Within r2SCAN ΔSCF, the nearest metal to an H on metal at interstitial H (charge -1) in amorphous InGaZnO4 (cooled at 270 K/ps) (remark: not checked against measurements; a learned potential made the glass; without the cell's charged background, about 0.2 eV higher per unit of positive charge; some sites include a lasting rearrangement of the glass; most sites probably have a lower form) is found to have a minimum In 3d core-level binding-energy shift over 6 In sites (relative to the In mean in the defect-free film) of -0.63 eV and an In 3d core-level binding energy shift relative to the In average in the defect-free film (maximum over 6 sites where the atom is In) of 0.22 eV.
An In atom (neighbours O at 2.11, 2.11, 2.20, 2.21 and 2.53 Å; H at 1.79 Å; nearest metal Ga at 3.32 Å; 1.79 Å from the defect) at an O vacancy holding one H (charge -1; as H on metal; the missing O was bonded to 3 In; nearest metals In at 1.7 Å, In at 2.1 Å, In at 2.3 Å, Ga at 3.0 Å and Zn at 3.1 Å) in amorphous In-Ga-Zn oxide (In:Ga:Zn = 4:2:3) was studied in r2SCAN ΔSCF (remark: not checked against measurements; a learned potential made the glass; it may ionize in a larger cell; metals trap two of the electrons, and in HSE06 such forms are almost never as stable as charge +1; without the cell's charged background, about 0.2 eV higher per unit of positive charge), where its In 3d binding energy relative to the average for indium in the defect-free film equals -0.03 eV.
Within HSE06 ΔSCF on r2SCAN geometries, a metal with a share of the trapped electrons at an O vacancy holding one H (charge -1; with two electrons trapped on metals) in amorphous mixed oxide of indium, gallium and zinc in the atomic proportions 5:1:6 (remark: not checked against measurements; a learned potential made the glass; without the cell's charged background, about 0.2 eV higher per unit of positive charge; most sites may ionize in a larger cell; some sites aren't minima in HSE06; some sites include a lasting rearrangement of the glass; most sites are probably less stable than at charge +1) is found to have a ΔE$_B$(In 3d) relative to the In average in the defect-free film (mean of 14 sites where the atom is In) of -0.40 eV, a minimum In 3d core-level binding-energy shift over 14 In sites (relative to the In mean in the defect-free film) of -0.81 eV, an In 3d core-level binding energy shift relative to the In average in the defect-free film (maximum over 14 sites where the atom is In) of -0.05 eV, an In 3d core-level shift (CLS) averaged over the 4 sites with 3 O as bonded neighbours and referenced to the mean In binding energy in the defect-free film of -0.31 eV, a chemical shift of the In 3d binding energy with respect to its average in the defect-free film, averaged over the 4 In atoms bound to 3 O and 1 H of -0.40 eV and an In 3d core-level shift (CLS) averaged over the 5 sites with 4 O as bonded neighbours and referenced to the mean In binding energy in the defect-free film of -0.44 eV.
An In atom (with a share of the trapped electrons; neighbours O at 2.15, 2.21, 2.21 and 2.25 Å; nearest metal In at 3.01 Å; 1.31 Å from the defect) at an O vacancy (charge 0; the missing O was bonded to 3 In; nearest metals In at 1.3 Å, In at 1.9 Å, In at 2.6 Å, In at 3.6 Å and Zn at 3.8 Å) in amorphous mixed oxide of indium, gallium and zinc in the atomic proportions 3:1:2 was studied in HSE06 ΔSCF on r2SCAN geometries (remark: not checked against measurements; a learned potential made the glass), where its In 3d binding energy relative to the average for indium in the defect-free film equals -0.29 eV.
Within r2SCAN ΔSCF, an In atom (with a share of the trapped electrons; neighbours O at 2.17, 2.21, 2.23 and 2.29 Å; nearest metal In at 2.87 Å; 1.83 Å from the defect) at an O vacancy (charge 0; the missing O was bonded to 2 In and 1 Ga; nearest metals In at 1.6 Å, In at 1.8 Å, Ga at 2.2 Å, Ga at 3.6 Å and Ga at 3.7 Å) in amorphous In-Ga oxide (In:Ga = 1:1) (remark: not checked against measurements; a learned potential made the glass) is found to have an In 3d binding energy relative to the average for indium in the defect-free film of -0.38 eV.
An In atom (bonded to 4 O at 2.14 to 2.29 Å and 1 Zn at 2.60 Å; 2.2 Å from the defect's centre; 4.6 Å into the amorphous In3GaZn2O8 from the interface) at an O vacancy (charge 0; 2.8 Å into the amorphous In3GaZn2O8 from the interface) in a stack of all-amorphous Al$_2$O$_3$-on-In$_3$GaZn$_2$O$_8$ stack was studied in r2SCAN ΔSCF on HSE06 geometries (remark: atoms' shifts narrowly missed their lab check; one small model of the interface; includes a wider rearrangement of the stack), where its In 3d CLS vs. mean BE inside defect-free a-In$_3$GaZn$_2$O$_8$ equals -0.70 eV.
An In atom (neighbours O at 2.09, 2.15, 2.21, 2.30 and 2.49 Å; H at 1.75 Å; nearest metal In at 3.12 Å; 1.75 Å from the defect) at interstitial H (charge -1; as H on metal; nearest metals In at 1.8 Å, In at 2.3 Å, In at 2.5 Å, In at 2.5 Å and In at 3.2 Å) in amorphous In$_2$O$_3$ was studied in HSE06 ΔSCF on r2SCAN geometries (remark: not checked against measurements; a learned potential made the glass; usually not the lowest form at this charge; without the cell's charged background, about 0.2 eV higher per unit of positive charge), where its In 3d binding energy relative to the average for indium in the defect-free film equals -0.28 eV.
An In atom (neighbours O at 2.05, 2.09, 2.13, 2.19 and 2.25 Å; nearest metal Ga at 3.07 Å) in amorphous mixed oxide of indium, gallium and zinc in the atomic proportions 1:3:6 (melt-quench model no. 2, without defects) was studied in r2SCAN ΔSCF (remark: not checked against measurements; a learned potential made the glass), where its In 3d binding energy relative to the average for indium in the defect-free film equals 0.26 eV.
An In atom (neighbours O at 2.11, 2.15, 2.19, 2.20, 2.24 and 2.28 Å; nearest metal Ga at 3.01 Å) in amorphous mixed oxide of indium, gallium and zinc in the atomic proportions 1:3:2 (melt-quench model no. 5, without defects) was studied in LAK ΔSCF on r2SCAN geometries (remark: not checked against measurements; a learned potential made the glass), where its In 3d binding energy relative to the average for indium in the defect-free film equals 0.08 eV.
An In atom (neighbours O at 2.06, 2.15, 2.18, 2.20 and 2.23 Å; nearest metal Zn at 2.95 Å; 3.83 Å from the defect) at interstitial H (charge +1; as a hydroxyl; nearest metals Zn at 2.3 Å, In at 2.6 Å, In at 2.7 Å, In at 2.8 Å and In at 2.9 Å) in amorphous mixed oxide of indium, gallium and zinc in the atomic proportions 5:1:3 was studied in HSE06 ΔSCF on r2SCAN geometries (remark: not checked against measurements; a learned potential made the glass; without the cell's charged background, about 0.2 eV higher per unit of positive charge), where its In 3d binding energy relative to the average for indium in the defect-free film equals -0.15 eV.
An In atom (neighbours O at 2.12, 2.13, 2.14, 2.17, 2.28 and 2.32 Å; nearest metal In at 3.05 Å; 2.68 Å from the defect) at interstitial H (charge +1; as a hydroxyl; nearest metals In at 2.6 Å, Zn at 2.7 Å, In at 2.7 Å, Ga at 2.7 Å and In at 2.8 Å) in amorphous mixed oxide of indium, gallium and zinc in the atomic proportions 3:1:1 was studied in HSE06 ΔSCF on r2SCAN geometries (remark: not checked against measurements; a learned potential made the glass; without the cell's charged background, about 0.2 eV higher per unit of positive charge), where its In 3d binding energy relative to the average for indium in the defect-free film equals 0.27 eV.
Within LAK ΔSCF on r2SCAN geometries, an In atom (with a share of the trapped electrons; neighbours O at 2.19, 2.20, 2.23 and 2.28 Å; nearest metal Zn at 2.91 Å; 1.93 Å from the defect) at an O vacancy (charge 0; the missing O was bonded to 3 In; nearest metals In at 1.8 Å, In at 1.9 Å, In at 2.3 Å, Zn at 3.1 Å and Zn at 3.2 Å) in a-In-Zn-O (cation ratio In:Zn = 1:5) (remark: not checked against measurements; a learned potential made the glass) is found to have an In 3d binding energy relative to the average for indium in the defect-free film of 0.05 eV.
An In atom (neighbours O at 2.04, 2.14, 2.15, 2.18 and 2.19 Å; nearest metal Zn at 3.13 Å) in amorphous mixed oxide of indium, gallium and zinc in the atomic proportions 1:1:4 (melt-quench model no. 3, without defects) was studied in LAK ΔSCF on r2SCAN geometries (remark: not checked against measurements; a learned potential made the glass), where its In 3d binding energy relative to the average for indium in the defect-free film equals -0.24 eV.
A metal with a share of the trapped electrons at interstitial H (charge -1; with two electrons trapped on metals) in a-In-Zn-O (cation ratio In:Zn = 1:2) was studied in HSE06 ΔSCF on r2SCAN geometries (remark: not checked against measurements; a learned potential made the glass; without the cell's charged background, about 0.2 eV higher per unit of positive charge; most sites may ionize in a larger cell; some sites include a lasting rearrangement of the glass; most sites are probably less stable than at charge +1), where its ΔE$_B$(In 3d) relative to the In average in the defect-free film (mean of 9 sites where the atom is In) equals -0.27 eV, its minimum In 3d core-level binding-energy shift over 9 In sites (relative to the In mean in the defect-free film) equals -0.63 eV and its In 3d core-level binding energy shift relative to the In average in the defect-free film (maximum over 9 sites where the atom is In) equals 0.27 eV.
An In atom (with a share of the trapped electrons; neighbours O at 2.11, 2.13 and 2.31 Å; nearest metal In at 2.95 Å; 3.27 Å from the defect) at interstitial H (charge -1; as a hydroxyl; nearest metals In at 2.4 Å, In at 2.6 Å, Zn at 2.6 Å, In at 2.6 Å and In at 3.3 Å) in amorphous In-Ga-Zn oxide (In:Ga:Zn = 2:1:1) was studied in HSE06 ΔSCF on r2SCAN geometries (remark: not checked against measurements; a learned potential made the glass; it may ionize in a larger cell; metals trap two of the electrons, and in HSE06 such forms are almost never as stable as charge +1; without the cell's charged background, about 0.2 eV higher per unit of positive charge), where its In 3d binding energy relative to the average for indium in the defect-free film equals -0.40 eV.
Within r2SCAN ΔSCF, a random atom in a-In-Zn-O (cation ratio In:Zn = 2:1) (no defects introduced) (remark: not checked against measurements; a learned potential made the glass) is found to have a mean In 3d binding energy of 4 sites minus that of all In atoms in the defect-free film of -0.10 eV, an E$_b$(In 3d, lowest of 4 sites) − E$_b$(In 3d, defect-free film mean) of -0.26 eV, a ΔBE(In 3d) relative to the In mean in the defect-free film (max of 4 sites) of 0.04 eV, an intersite spread in the chemical shift of the In 3d photoelectron binding energy (1σ, 4 sites) of 0.12 eV, a mean O 1s binding energy of 16 sites minus that of all O atoms in the defect-free film of 0.00 eV and an E$_b$(O 1s, lowest of 16 sites) − E$_b$(O 1s, defect-free film mean) of -0.53 eV.
Within LAK ΔSCF on r2SCAN geometries, an In atom (with a share of the trapped electrons; neighbours O at 2.19, 2.28, 2.39 and 2.47 Å; nearest metal In at 2.80 Å; 2.52 Å from the defect) at interstitial H (charge -1; as a hydroxyl; nearest metals Zn at 2.2 Å, In at 2.5 Å, In at 2.6 Å, Ga at 2.7 Å and Zn at 2.7 Å) in amorphous In-Ga-Zn oxide (In:Ga:Zn = 2:2:1) (remark: not checked against measurements; a learned potential made the glass; metals trap two of the electrons, and in HSE06 such forms are almost never as stable as charge +1; includes a lasting rearrangement of the glass; without the cell's charged background, about 0.2 eV higher per unit of positive charge) is found to have an In 3d binding energy relative to the average for indium in the defect-free film of 0.03 eV.
Within HSE06 ΔSCF on r2SCAN geometries, an In atom (neighbours O at 2.00, 2.01, 2.13, 2.14 and 2.55 Å; nearest metal Ga at 3.24 Å; 3.0 Å from the defect) at an O vacancy (charge +2; the missing O was bonded to 4 In; nearest metals In at 2.3 Å, In at 2.3 Å, In at 2.5 Å, In at 3.0 Å and In at 3.2 Å) in a-In-Ga-O (cation ratio In:Ga = 3:1) (remark: not checked against measurements; a learned potential made the glass; includes a lasting rearrangement of the glass; without the cell's charged background, about 0.2 eV higher per unit of positive charge) is found to have an In 3d binding energy relative to the average for indium in the defect-free film of 0.38 eV.
An In atom (neighbours O at 2.09, 2.10, 2.16 and 2.16 Å; H at 1.91 Å; nearest metal In at 3.19 Å; 1.91 Å from the defect) at interstitial H (charge -1; as H on metal; nearest metals In at 1.9 Å, In at 1.9 Å, Ga at 2.5 Å, Ga at 2.6 Å and In at 3.2 Å) in amorphous In-Ga oxide (In:Ga = 2:1) was studied in HSE06 ΔSCF on r2SCAN geometries (remark: not checked against measurements; a learned potential made the glass; usually not the lowest form at this charge; includes a lasting rearrangement of the glass; without the cell's charged background, about 0.2 eV higher per unit of positive charge), where its In 3d binding energy relative to the average for indium in the defect-free film equals 0.51 eV.
Within PBEsol ΔSCF on r2SCAN geometries, the ($\mathrm{F_{O}}$–$\mathrm{In_{Hf}}$) defect complex in monoclinic HfO$_2$ [No. 14] (charge 0, on the O site with 3 Hf at 2.04 to 2.14 Å, atom: In with 6 O at 2.10 to 2.33 Å and 1 F at 2.37 Å, part of the defect) (remark: such values missed their lab check, which had only other elements) is found to have an In 3d binding energy minus that of indium substituting for hafnium in charge state -1 of 0.43 eV.
The ($\mathrm{In_{Zn}}$–$\mathrm{Mg_{Zn}}$) defect complex in OZn (charge +1, atom: In with 4 O at 2.06 to 2.07 Å, part of the defect) was studied in r2SCAN ΔSCF (remark: such values missed their lab check, which had only other elements), where its In 3d binding energy minus that of indium substituting for zinc in charge state +1 equals 0.01 eV, its In 3d initial-state CLS vs. In_Zn (q = +1) equals 0.00 eV and its final-state contribution to the In 3d core-level shift relative to In on the Zn site in charge state +1 equals 0.01 eV.
An In atom (with a share of the trapped electrons; neighbours O at 2.22, 2.24, 2.26, 2.27, 2.30 and 2.58 Å; nearest metal In at 2.89 Å; 4.71 Å from the defect) at interstitial H (charge -1; as a hydroxyl; nearest metals Zn at 2.3 Å, In at 2.5 Å, Ga at 2.6 Å, In at 2.8 Å and In at 3.4 Å) in amorphous mixed oxide of indium, gallium and zinc in the atomic proportions 3:2:1 was studied in HSE06 ΔSCF on r2SCAN geometries (remark: not checked against measurements; a learned potential made the glass; it may ionize in a larger cell; metals trap two of the electrons, and in HSE06 such forms are almost never as stable as charge +1; without the cell's charged background, about 0.2 eV higher per unit of positive charge), where its In 3d binding energy relative to the average for indium in the defect-free film equals -0.28 eV.
Within HSE06 ΔSCF on r2SCAN geometries, an In atom (neighbours O at 2.05, 2.11, 2.16 and 2.19 Å; H at 1.87 Å; nearest metal Zn at 3.07 Å; 1.87 Å from the defect) at an O vacancy holding two H (charge 0; as two H on metals; the missing O was bonded to 3 In and 1 Ga; nearest metals Ga at 1.9 Å, In at 2.3 Å, In at 2.6 Å, In at 2.6 Å and Ga at 3.3 Å) in amorphous mixed oxide of indium, gallium and zinc in the atomic proportions 2:1:2 (remark: not checked against measurements; a learned potential made the glass) is found to have an In 3d binding energy relative to the average for indium in the defect-free film of -0.12 eV.
An In atom (with a share of the trapped electrons; neighbours O at 2.11, 2.23, 2.24, 2.32 and 2.32 Å; nearest metal In at 2.86 Å; 3.62 Å from the defect) at an O vacancy holding one H (charge -1; as H on metal; the missing O was bonded to 1 In and 2 Zn; nearest metals Zn at 1.9 Å, Zn at 2.3 Å, Zn at 2.9 Å, In at 2.9 Å and Zn at 3.3 Å) in amorphous mixed oxide of indium, gallium and zinc in the atomic proportions 1:1:2 was studied in r2SCAN ΔSCF (remark: not checked against measurements; a learned potential made the glass; it may ionize in a larger cell; metals trap two of the electrons, and in HSE06 such forms are almost never as stable as charge +1; includes a lasting rearrangement of the glass; without the cell's charged background, about 0.2 eV higher per unit of positive charge), where its In 3d binding energy relative to the average for indium in the defect-free film equals -0.53 eV.